Calculated properties

Compound  Space group  Method  Small-sphere absorption in water over the 400–700 nm range [μm²/μm³]  Small-sphere absorption in water over the 700–1350 nm range [μm²/μm³]
BaNiIr2  #166  DFT (r2SCAN)  13  2.7
MgNiRuGe  #216  DFT (r2SCAN)  17  6.6
YMg5Rh  #63  DFT (r2SCAN)  17  3.6
Sc2AsSe  #194  DFT (r2SCAN)  13  12
HfZr3Au2  #99  DFT (r2SCAN)  13  4.6
Mg2Pd4CuSb  R-3m  DFT (r2SCAN)  25  6.1
La2RhGa10  #139  DFT (r2SCAN)  12  4.0
Th2ScB6C3  #191  DFT (r2SCAN)  19  8.9
YAu2Ga2  #129  DFT (r2SCAN)  21  5.7
Pd3ZnSb8  #148  DFT (r2SCAN)  10  3.7
NiRh2Cu  #99  DFT (r2SCAN)  10  2.0
YScRh2  #225  DFT (r2SCAN)  23  6.4
ScHfSb  #139  DFT (r2SCAN)  16  7.4
NbPd6Sb  #123  DFT (r2SCAN)  11  3.6
MnPtAu2  #123  DFT (r2SCAN)  14  3.3
Tl3SbO7  #63  DFT (r2SCAN)  7.3  2.0
BaSrAu2  #123  DFT (r2SCAN)  32  12
Ta2Ru6C  Fm-3m  DFT (r2SCAN)  5.0  4.7
ScFeNi2C  #123  DFT (r2SCAN)  16  6.0
Ca6AgAl  #139  DFT (r2SCAN)  56  4.8
Ta4WMo3  #47  DFT (r2SCAN)  14  4.2
La2Pd3ZnAl4  P-4m2  DFT (r2SCAN)  28  5.2
Ca3Ag8  #229  DFT (r2SCAN)  41  3.1
Ni3Ga2Al  P4/mmm  DFT (r2SCAN)  21  10
In2Ga3  #166  DFT (r2SCAN)  2.9  0.81
MgPt2Zn  I4/mmm  DFT (r2SCAN)  20  5.8
Ta5Pt3  #65  DFT (r2SCAN)  15  3.5
Sc2GaGe  #11  DFT (r2SCAN)  14  8.2
Sc2Ru3Al  #194  DFT (r2SCAN)  11  4.0
VNi2Pt2  #12  DFT (r2SCAN)  8.1  2.4
Sc3Ru3Ge2Si  #189  DFT (r2SCAN)  11  2.4
Ni8Ga2Si  #12  DFT (r2SCAN)  23  4.6